Calculated properties

* Al2TaNbO8 [Cm]: HSE unit-cell edge length a 12.12 angstrom, b-axis lattice constant 3.774 angstrom, lattice parameter c 6.443 angstrom
* SrIr2In2 [I4/mmm], (100) surface, 6.7 Å film: r2SCAN+SOC calculated energy band gap 0.00 eV